PBEsol on HSE06 geometries run on GaN, As_N–Cd_Ga, charge 0, spin 1/2, about Cs symmetry, nucleus: Ga with 4 N at 1.91 to 1.97 Å, 3.31 Å from the atom with the most spin finished: ⁶⁹Ga quadrupolar coupling constant C_Q = -9.88 MHz, net spin within the atom's Voronoi cell = 0.000 electrons
PBEsol on HSE06 geometries run on beta-Ga2O3 in C2/m, In on Ga's site next to interstitial O, charge -1, spin 1/2, on the Ga site with 6 O at a mean 2.00 Å, about C1 symmetry, nucleus: Ga with 6 O at 1.92 to 2.13 Å, 2.68 Å from the atom with the most spin (remark: this charge is never the stable one) finished: ⁶⁹Ga quadrupolar coupling constant C_Q = 18.0 MHz, net spin within the atom's Voronoi cell = -0.003 electrons
HSE06 run on GaInO₄Zn in P2/m, Li_Zn–W_In, Ga and Zn ordered in rows, charge +1, spin 1/2, on the In site with 6 O at a mean 2.19 Å, about C1 symmetry, nucleus: Ga with 5 O at 1.84 to 2.11 Å, 3.6 Å from the atom with the most spin (remark: sensitive to the k-mesh) finished: ⁶⁹Ga quadrupolar coupling constant C_Q = 25.0 MHz, electric field gradient asymmetry parameter = 0.57, net spin within the atom's Voronoi cell = 0.003 electrons, atomic s spin population ρ_s (PAW sphere) = 0.001 electrons, integrated p spin density inside the atomic PAW sphere = 0.002 electrons
PBEsol on HSE06 geometries run on HfO₄Zr in Pc, Ga_Hf–Ga_Hf, polar orthorhombic phase, Hf and Zr in alternate (001) planes, charge -1, spin 1/2, about C1 symmetry, nucleus: Ga with 6 O at 1.90 to 2.16 Å, part of the defect, 1.9 Å from the atom with the most spin (remark: this charge is never the stable one) finished: ⁶⁹Ga quadrupolar coupling constant C_Q = -20.1 MHz, net spin within the atom's Voronoi cell = -0.007 electrons